DFT results

With PBEsol+SOC, we obtain for the point defect C(N) (site 6 of 8) in ZnN₆ (C2) (8.33% C doping) a net μ_spin per cell of 1 μB, a largest atomic spin magnetic moment of 0.433 μB and a maximum on-site orbital magnetic moment (absolute value) of 0.001 μB.
Calculations on the point defect Mo(Ag) in silver(I) dicyanamide (Pnma) (1 of 8 replaced) with vdW-DF-C09 yield a net μ_spin per cell of 5 μB.
Calculations on the point defect Ni(Mn) in θ-manganese mononitride (I4/mmm) (1 of 16 replaced) with DFT (r2SCAN) (remark: doubtful) yield a net μ_spin per cell of 2.171 μB.
Calculations on the point defect As(Se) in Cs₂CaSe₂ (C2/c) (1 of 12 replaced) with vdW-DF2 yield a net μ_spin per cell of 1.004 μB and a largest atomic spin magnetic moment of 0.309 μB.
Calculations on the point defect Re(Ru) in Ba₃Ru₂NiO₉ (P3̄m1) (1 of 4 replaced) with AM05 (remark: not the ground state; doubtful: the moment doesn't fit the electron count, so bands are partly filled on this k-mesh) yield a net μ_spin per cell of 5.366 μB and a largest atomic spin magnetic moment of 1.436 μB.
With r²SCAN+rVV10, we obtain for the point defect C(N) in Li₇AuN₂ (Cmmm) (1 of 12 replaced) a net μ_spin per cell of 1.009 μB and a largest atomic spin magnetic moment of 0.586 μB.
With DFT (PBEsol), we obtain for the point defect Bi(S) in Ag₂CdSnS₄ (I4̄2m) (1 of 16 replaced) (remark: doubtful) a net μ_spin per cell of 0.407 μB and a largest atomic spin magnetic moment of 0.097 μB.
Calculations on Cu substituting for Mg in BaMgF4 (Cmc21) (1 in 4) with MS-PBEl yield a net μ_spin per cell of 1 μB and a largest atomic spin magnetic moment of 0.783 μB.
With r²SCAN+D3(BJ), we obtain for a neutral Br vacancy (next to 2 Ca and 1 Hg) in Ca2HgBr6 (C2/m) (27-atom cell) (remark: doubtful: the moment doesn't fit the electron count, so bands are partly filled on this k-mesh) a net μ_spin per cell of 0.501 μB and a largest atomic spin magnetic moment of 0.179 μB.
Calculations on the neutral point defect Hᵢ in lithium chloride (P6₃/mmc) (48-atom supercell) with HLE16 yield a net μ_spin per cell of 1 μB and a largest atomic spin magnetic moment of 0.397 μB.
With DFT (r2SCAN), we obtain for Cd substituting for Cr in CrAuF6 (R-3) (1 in 4) a net μ_spin per cell of 6 μB and a largest atomic spin magnetic moment of 1.879 μB.
Calculations on the point defect Cr(Sn) in ilmenite cadmium metastannate (1 of 8 replaced) with DFT (r2SCAN) yield a net μ_spin per cell of 2 μB and a largest atomic spin magnetic moment of 1.907 μB.
With HLE16, we obtain for the neutral point defect Neᵢ in CaInVF₆ (P312) (27-atom supercell) a net μ_spin per cell of 6 μB and a largest atomic spin magnetic moment of 2.130 μB.
Calculations on the point defect Ir(Pd) in SrPdPO₅ (C2/c) (1 of 4 replaced) with DFT (r2SCAN) (remark: doubtful: two programs disagree under PBEsol) yield a net μ_spin per cell of 1 μB and a largest atomic spin magnetic moment of 0.274 μB.
Calculations on a neutral Mn-on-Ni antisite in MnNiF6 (R-3) (32-atom cell) with DFT (PBEsol) yield a net μ_spin per cell of 23 μB and a largest atomic spin magnetic moment of 3.606 μB.
Calculations on the neutral point defect V(Rb) (11-fold site) in Rb₄CuSi₂O₇ (P1̄) (28-atom supercell) with DD-RSH-CAM yield a net μ_spin per cell of 1 μB and a largest atomic spin magnetic moment of 0.797 μB.
With DFT (r2SCAN), we obtain for the point defect Te(I) in RbAgI₂ (I4̄m2) (1 of 18 replaced) a net μ_spin per cell of 1 μB and a largest atomic spin magnetic moment of 0.438 μB.
Calculations on the point defect As(Se) (site 1 of 3) in ordered WS₀.₅Se₁.₅ (Pmm2) (1 of 12 replaced) with revM11 (remark: doubtful) yield a net μ_spin per cell of 0.500 μB and a largest atomic spin magnetic moment of 0.121 μB.
Calculations on the neutral point defect Co(Sn) in CoPt₉Sn₂ (P4/mmm) (24-atom supercell) with DFT (r2SCAN) (remark: not the ground state; doubtful) yield a net μ_spin per cell of 10.79 μB.
With PBEsol+SOC, we obtain for the point defect Ge(Mn) in A-site-ordered perovskite YMn₃Al₄O₁₂ (1 of 6 replaced) (remark: not the ground state) a net μ_spin per cell of 20.9 μB, a largest atomic spin magnetic moment of 4.354 μB and a maximum on-site orbital magnetic moment (absolute value) of 0.023 μB.
Calculations on the neutral point defect V(Mg) in ordered Mg₀.₂₅Cd₀.₇₅O (Cmmm) (32-atom supercell) with DFT (r2SCAN) (remark: doubtful: the moment doesn't fit the electron count, so bands are partly filled on this k-mesh) yield a net μ_spin per cell of 0.715 μB and a largest atomic spin magnetic moment of 0.077 μB.
With DFT (r2SCAN), we obtain for the point defect Sb(Pb) in NaPbIrH₆ (F4̄3m) (1 of 4 replaced) a net μ_spin per cell of 1 μB and a largest atomic spin magnetic moment of 0.194 μB.
Calculations on the point defect Mn(Ta) in trirutile nickel tantalate (1 of 8 replaced) with LDA+U (remark: doubtful: the moment doesn't fit the electron count, so bands are partly filled on this k-mesh) yield a net μ_spin per cell of 10.1 μB and a largest atomic spin magnetic moment of 3.008 μB.
With PBEsol+SOC, we obtain for the point defect Ir(Hg) in cinnabar-type mercury monoxide (1 of 12 replaced) (remark: doubtful: the moment doesn't fit the electron count, so bands are partly filled on this k-mesh) a net μ_spin per cell of 0.864 μB, a largest atomic spin magnetic moment of 0.552 μB and a maximum on-site orbital magnetic moment (absolute value) of 0.120 μB.
With PBEsol+SOC, we obtain for the point defect Cu(Mg) in MgSc₂MnO₆ (R3̄) (1 of 4 replaced) a net μ_spin per cell of 12.99 μB, a largest atomic spin magnetic moment of 2.695 μB and a maximum on-site orbital magnetic moment (absolute value) of 0.072 μB.
Calculations on the point defect Pt(V) in scheelite lutetium vanadate (1 of 4 replaced) with optB88-vdW+U yield a net μ_spin per cell of 0.998 μB and a largest atomic spin magnetic moment of 0.370 μB.
With r²SCAN+rVV10, we obtain for the neutral point defect V(Pd) (site 5 of 5) in MgMnPd₁₄ (P4/mmm) (32-atom supercell) (remark: doubtful) a net μ_spin per cell of 13.93 μB.
Calculations on the point defect Cu(Mg) in ordered Mg₀.₄Cd₀.₆S₀.₈Te₀.₂ (I4̄m2) (25% Cu doping) with SCAN+rVV10 yield a net μ_spin per cell of 1.001 μB and a largest atomic spin magnetic moment of 0.365 μB.
Calculations on the point defect P(O) (site 2 of 5) in Li₄MoO₅ (P1̄) (1 of 20 replaced) with BEEF-vdW yield a net μ_spin per cell of 1 μB.
Calculations on the neutral point defect V(Li) (site 1 of 2) in Cs₂Li₃GaO₄ (Ibam) (40-atom supercell) with PBEsol+D3(BJ) yield a net μ_spin per cell of 1 μB and a largest atomic spin magnetic moment of 0.107 μB.
Calculations on the point defect Al(Mo) in a sheet of molybdenum(IV) telluride (25% Al doping) with DFT (r2SCAN) (remark: doubtful: the moment doesn't fit the electron count, so bands are partly filled on this k-mesh) yield a net μ_spin per cell of 2.75 μB and a largest atomic spin magnetic moment of 0.735 μB.
Calculations on the point defect Co(Ta) in M'-gadolinium orthotantalate (1 of 4 replaced) with DFT (PBEsol) yield a net μ_spin per cell of 30 μB and a largest atomic spin magnetic moment of 6.870 μB.